1. Si-Al-Zr-O-N glass (cation ratio Si:Al:Zr = 81:12:7, N/(N+O) = 0.66): r²SCAN with HSE06's shift (remark: a learned potential made the glass) calculated E_Tauc 3.52 eV, n at 633 nm 1.944